{"compound": "AlCrO3", "space_group": "C2/m", "method": "r²SCAN+U", "volume per atom [Å³ per atom]": 10.1}
{"compound": "InCr₃V₂S₈", "space_group": "Cm", "method": "DFT-r2SCAN", "volume per atom [Å³ per atom]": 18.4}
{"compound": "Ca₂NiMnO₆", "space_group": "P2₁/c", "method": "DFT-PBE", "volume per atom [Å³ per atom]": 10.5}
{"compound": "ScNi₂Al₅", "space_group": "I4/mmm", "method": "DFT-r2SCAN", "volume per atom [Å³ per atom]": 14.5}